formula & space group & system & method & remark & result & measured \\
\hline
AlAs$_4$K$_4$Nb & I222, orthorhombic & - & r²SCAN+rVV10 & - & E$_f$ -0.70 eV per atom & - \\
rock-salt TaC & Fm-3m & - & r2SCAN & - & r2SCAN full-QHA average linear CTE at 300 K 6.2 ×10⁻⁶ K⁻¹; proportion of the positive part of the thermal expansion coefficient α at 300 K cancelled by phonons with Grüneisen parameter γ < 0, from the r2SCAN functional 0.00 % & linear thermal expansion coefficient 6.5 10⁻⁶/K (ceramic, hot pressed) \\
As$_5$STh$_3$ & Pmmn, orthorhombic & - & r2SCAN & - & crystal density 8.58 g/cc; energy above the convex hull of competing phases -3 meV atom⁻¹; cohesive energy 5.34 eV per atom; density of states at the Fermi energy 0.23 per eV per atom & - \\
F$_5$LiPtRb$_2$ & P4/mmm, tetragonal & - & r²SCAN+rVV10 & - & crystal density 5.70 g/cc; energy above the convex hull of competing phases 69 meV atom⁻¹; cohesive energy 4.04 eV per atom & - \\
gadolinium titanium niobate (GdTiNbO$_6$) & Pnc2, orthorhombic & - & r2SCAN & - & bulk modulus B$_0$ 163 GPa & - \\
As$_2$MgZn & Pca2$_1$, orthorhombic & - & r2SCAN & - & E$_b$ (hydrogenic donor) 3.4 meV; a$_B$* of a hydrogen-like donor 94.6 Å; static permittivity ε$_s$ in the screened Coulomb potential of a point charge 22.2 & - \\
CuMg$_2$ (211) surface & I4/mcm, tetragonal & sites: 1 & RPA, on RPBE's structures & - & H adsorption energy (RPA) -0.34 eV & - \\
Hf$_6$N$_9$Ra$_2$ (100) surface & P$\bar{1}$, triclinic & - & r2SCAN & - & work function 2.65 eV & - \\
Al$_6$Au$_5$O$_{12}$ & P2/m, monoclinic & - & r2SCAN & - & V/N 11.3 A^3/atom & - \\
FLaMn$_3$O$_{23}$Se$_8$ & P1, triclinic & - & HSE06 & the magnetic order is undecided & magnetization M 0.08 μB/atom & - \\
RbGa3Te4 & Pbam & - & r²SCAN+rVV10 & - & bulk modulus B$_0$ 21 GPa & - \\
pyrite-type platinum dinitride & - & - & r²SCAN+rVV10 & - & magnetization M 0.00 μB/atom & - \\
Mn7Ni8Al5 & I4/mmm & - & r2SCAN & - & bulk modulus B$_0$ 101 GPa & - \\
HHfIn$_4$Lu$_{15}$N$_{20}$ & R3m, rhombohedral & - & r2SCAN & - & magnetization M 0.00 μB/atom & - \\
AlLuTe$_3$ & Cmc2$_1$, orthorhombic & - & HSE06+D3 & - & magnetization M 0.00 μB/atom & - \\
H$_3$La$_3$N$_4$ & Fm$\bar{3}$m, cubic & - & r2SCAN & - & magnetization M 0.00 μB/atom & - \\